Computed values

Within DD-r2SCANH with spin-orbit coupling, rhombohedral NaLaSe2 [R-3m] is found to have a calculated VBM–CBM gap of 3.3 eV.
Within HSE06 hybrid DFT, orthorhombic ZnGaON [Pmn2_1] is found to have a calculated VBM–CBM gap of 2.6 eV.